Computed values

Formula	Symmetry	System	Theory	Remark	Result
MgLa2Ir3Ge4	C222	Ga substituting for Ge (site 1 of 3), 1 in 12	r²SCAN	-	density of states N(E) averaged over approximately EF ± 0.4 eV 0.557 states/eV per atom
tetragonal SrCuGa2Al	I-4m2, no. 119	Si_{Ga}, 1 out of 10	HSEsol	-	density of states N(E) averaged over approximately EF ± 0.4 eV 0.275 states/eV per atom
monoclinic Cs2BaCd2Se4(010) surface	C2/m, no. 12	slab thickness = 8.9 Å	HSE06	-	EA 2.52 eV
tetragonal Sr4In2N	I41/amd, no. 141	B_{N}, 1 out of 4	LDA	doubtful: it includes the strain energy of another functional's geometry	substitution energy 5.68 eV